DFT results

InGaZnO4 in the amorphous phase, O atom (of a hydroxyl; neighbours Ga at 2.15 Å (which has 3 O), In at 2.30 Å (5 O), In at 2.40 Å (6 O); H at 0.973 Å; 0.97 Å from the defect) at interstitial H (charge -1; as a hydroxyl; nearest metals In at 2.5 Å, Ga at 2.6 Å, Ga at 2.7 Å, In at 2.8 Å and Ga at 2.9 Å) / LAK ΔSCF on r2SCAN geometries (remark: a learned potential made the glass; metals trap two of the electrons, and in HSE06 such forms are almost never as stable as charge +1; without the cell's charged background, about 0.2 eV higher per unit of positive charge) / EB(O 1s) − ⟨EB(O 1s, defect-free film)⟩ 1.78 eV
α-cristobalite SiO2(101) surface with 4.9 single silanol groups per nm², O atom (in Cl3H2HfO3Si; bonded to Si and Hf) of the adsorbed product of the step Si-O-H* + HfCl4 → Si-O-HfCl3* + HCl (earlier: SiCl4 binds at O-H and loses Cl as HCl, then H2O replaces the grafted group's Cl with OH, releasing HCl (three times)), 0.61 nm⁻² coverage / r2SCAN ΔSCF on r2SCAN+rVV10 geometries (remark: not checked against measurements; the product may have lower forms) / O 1s chemical shift referenced to the oxygen atom bonded to 2 H in the free H2O molecule -2.64 eV / initial-state contribution to the O 1s core-level shift relative to O bonded to 2 H in gas-phase H2O 0.41 eV / final-state relaxation contribution to the O 1s chemical shift from oxygen bonded to 2 hydrogen atoms in the free H2O molecule -3.05 eV
amorphous Al2O3 with 7.2 OH groups/nm², O atom (bonded to C, and to Al of the surface) of intact adsorbed butanal, 0.90 nm⁻² coverage / HSE06 ΔSCF on r2SCAN+rVV10 geometries (remark: not checked against measurements; one small patch, and a learned potential made the glass; the surface is metastable, as it has a lower form; less sure, as electrons probably drifted into a level that the hole pulls down) / core-level O 1s binding-energy shift (relative to O bonded to C in gaseous butanal) 0.60 eV
amorphous indium gallium zinc oxide with an atomic ratio of In:Ga:Zn = 3:1:1, O atom (neighbours Zn at 1.95 Å (which has 4 O), Zn at 1.96 Å (4 O), Zn at 1.97 Å (4 O), In at 2.11 Å (6 O); 2.91 Å from the defect) at an O vacancy holding one H (charge +1; as H on metal; the missing O was bonded to 2 In and 2 Zn; nearest metals Zn at 1.8 Å, In at 2.2 Å, Zn at 2.6 Å, In at 3.1 Å and Ga at 3.1 Å) / r2SCAN ΔSCF (remark: not checked against measurements; a learned potential made the glass; without the cell's charged background, about 0.2 eV higher per unit of positive charge) / EB(O 1s) − ⟨EB(O 1s, defect-free film)⟩ 0.18 eV
beta-Ga2O3, vacant O site, charge 0, on the O site with 3 Ga at 1.84 to 1.94 Å, atom: O with 3 Ga at 1.84 to 1.96 Å, 2.8 Å from the defect / r2SCAN ΔSCF (remark: such values missed their lab check) / O 1s XPS chemical shift vs. the equivalent site in the defect-free crystal 0.17 eV / O 1s core-level binding energy shift relative to the average over O sites in the perfect crystal -0.05 eV / initial-state term of ΔEB(O 1s) (defective minus perfect crystal, same site) 0.27 eV / core-hole screening component of the oxygen 1s XPS chemical shift vs. the same crystallographic site in the defect-free crystal -0.10 eV